PrZn11 (I41/amd): theory against experiment

Density. Experiment gives 7.35 g/cm³ (BaCd11 type, X-ray density, X-ray powder diffraction). Calculations give 7.65 g/cm³ with r2SCAN.